Computed values

r2SCAN + a Boltzmann size-effect model gives Al₅Ni₂Zr [I4/mmm, tetragonal] ((100) surface orientation, [010] transport direction, no grain boundaries, purely diffuse surface scattering) (remark: not checked against measurements; its bulk resistivity comes from a calculation that missed its lab check) a thin-film resistivity at 295 K (5 nm thick) of 23.9 μΩ cm, a thin-film resistivity at 295 K (10 nm thick) of 17.5 μΩ cm and a thin-film resistivity at 295 K (20 nm thick) of 14.1 μΩ cm.
r2SCAN + a Boltzmann size-effect model gives Rh₃Y₂Ge [R3̄m, rhombohedral] ((101̄1) single crystal, in-plane transport perpendicular to [011̄1̄], fully diffuse surface scattering (p = 0)) (remark: not checked against measurements; its bulk resistivity comes from a calculation that missed its lab check) a thin-film resistivity at 295 K (5 nm thick) of 52.7 μΩ cm, a thin-film resistivity at 295 K (10 nm thick) of 43.0 μΩ cm and a thin-film resistivity at 295 K (20 nm thick) of 38.1 μΩ cm.
r2SCAN + a Boltzmann size-effect model gives AlMgSi [Pnma, orthorhombic] ((001) single crystal, in-plane transport perpendicular to [010], fully diffuse surface scattering (p = 0)) (remark: not checked against measurements; its bulk resistivity comes from a calculation that missed its lab check) a thin-film resistivity at 295 K (5 nm thick) of 89.2 μΩ cm, a thin-film resistivity at 295 K (10 nm thick) of 64.1 μΩ cm and a thin-film resistivity at 295 K (20 nm thick) of 49.9 μΩ cm.
r2SCAN + a Boltzmann size-effect model gives Ni₂Si (dinickel silicide) [Pnma, orthorhombic] ((110) surface orientation, [11̄0] transport direction, no grain boundaries, purely diffuse surface scattering) (remark: not checked against measurements; its bulk resistivity comes from a calculation that missed its lab check) a thin-film resistivity at 295 K (5 nm thick) of 30.3 μΩ cm, a thin-film resistivity at 295 K (10 nm thick) of 23.5 μΩ cm and a thin-film resistivity at 295 K (20 nm thick) of 20.1 μΩ cm.
r2SCAN + a Boltzmann size-effect model predicts that cubic rhodium silicide [P2₁3, cubic] ((111) single crystal, in-plane transport perpendicular to [101̄], fully diffuse surface scattering (p = 0)) (remark: not checked against measurements; its bulk resistivity comes from a calculation that missed its lab check; leaves out conduction by topological surface states) has a thin-film resistivity at 295 K (5 nm thick) of 147 μΩ cm, a thin-film resistivity at 295 K (10 nm thick) of 107 μΩ cm and a thin-film resistivity at 295 K (20 nm thick) of 85.7 μΩ cm.
r2SCAN + a Boltzmann size-effect model predicts that AlTa₃C₂ MAX phase (single-crystalline, specularity parameter p = 0, average over crystal orientations) (remark: not checked against measurements; its bulk resistivity comes from a calculation that missed its lab check) has a thin-film resistivity at 295 K (5 nm thick) of 94.7 μΩ cm, a thin-film resistivity at 295 K (10 nm thick) of 64.1 μΩ cm, a thin-film resistivity at 295 K (20 nm thick) of 46.7 μΩ cm and a thin-film resistivity at 295 K (50 nm thick) of 35.0 μΩ cm.
r2SCAN + a Boltzmann size-effect model predicts that In₂RuLi [Fm3̄m, cubic] ((110) single crystal, in-plane transport perpendicular to [11̄0], fully diffuse surface scattering (p = 0)) (remark: not checked against measurements; its bulk resistivity comes from a calculation that missed its lab check) has a thin-film resistivity at 295 K (5 nm thick) of 21.6 μΩ cm, a thin-film resistivity at 295 K (10 nm thick) of 16.5 μΩ cm and a thin-film resistivity at 295 K (20 nm thick) of 13.8 μΩ cm.
r2SCAN + a Boltzmann size-effect model predicts that CaCu5-type SrCu5 [P6/mmm] (averaged over orientations, single crystal with fully diffuse surfaces) (remark: not checked against measurements; its bulk resistivity comes from a calculation that missed its lab check) has a thin-film resistivity at 295 K (5 nm thick) of 23.8 μΩ cm, a thin-film resistivity at 295 K (10 nm thick) of 17.8 μΩ cm, a thin-film resistivity at 295 K (20 nm thick) of 14.5 μΩ cm and a thin-film resistivity at 295 K (50 nm thick) of 12.4 μΩ cm.
r2SCAN + a Boltzmann size-effect model gives tetragonal YC2 [I4/mmm] ((111) top surface, current in that plane and perpendicular to [1-10], single crystal with fully diffuse surfaces) (remark: not checked against measurements; its bulk resistivity comes from a calculation that missed its lab check) a thin-film resistivity at 295 K (5 nm thick) of 19.0 μΩ cm, a thin-film resistivity at 295 K (10 nm thick) of 15.2 μΩ cm and a thin-film resistivity at 295 K (20 nm thick) of 13.1 μΩ cm.
r2SCAN + a Boltzmann size-effect model gives LaPt [Cmcm] ((111) top surface, current in that plane and perpendicular to [1-10], single crystal with fully diffuse surfaces) (remark: not checked against measurements; its bulk resistivity comes from a calculation that missed its lab check) a thin-film resistivity at 295 K (5 nm thick) of 27.8 μΩ cm, a thin-film resistivity at 295 K (10 nm thick) of 22.1 μΩ cm and a thin-film resistivity at 295 K (20 nm thick) of 19.1 μΩ cm.
r2SCAN + a Boltzmann size-effect model predicts that Li5Ni3N3 [P-62m] (averaged over orientations, single crystal with fully diffuse surfaces) (remark: not checked against measurements; its bulk resistivity comes from a calculation that missed its lab check) has a thin-film resistivity at 295 K (5 nm thick) of 287 μΩ cm, a thin-film resistivity at 295 K (10 nm thick) of 158 μΩ cm, a thin-film resistivity at 295 K (20 nm thick) of 93.6 μΩ cm and a thin-film resistivity at 295 K (50 nm thick) of 54.8 μΩ cm.
RPBE + a Boltzmann size-effect model predicts that Ni₃Mg₂Si [R3̄m, rhombohedral] (single-crystalline, specularity parameter p = 0, average over crystal orientations) (remark: not checked against measurements; its bulk resistivity comes from a calculation that missed its lab check) has a thin-film resistivity at 295 K (5 nm thick) of 45.8 μΩ cm, a thin-film resistivity at 295 K (10 nm thick) of 33.3 μΩ cm, a thin-film resistivity at 295 K (20 nm thick) of 26.5 μΩ cm and a thin-film resistivity at 295 K (50 nm thick) of 22.4 μΩ cm.